Calculated properties

Calculations on PrCsTe₂ [R3̄m] with PBE (remark: 4f moments left out) yield a net magnetization of 0.00 μB per atom. Experiment gives Cu4O3 (I41/amd) a density of 6.04 g/cm³ (paramelaconite, tetragonal). With r²SCAN, we obtain for Cu4O3 [I41/amd] a theoretical density of 6.06 g/cm³, an energy relative to competing phases of 13 meV atom⁻¹ and a cohesive energy (E_coh) of 4.08 eV/atom. Calculations on Sc₄Sr₃O₉ [R3] with PBE yield an E_form of -3.24 eV/atom. Calculations on NiV2N2 [I4/mmm] (no spin) with r²SCAN yield a volume per atom of 9.4 Å^3/atom.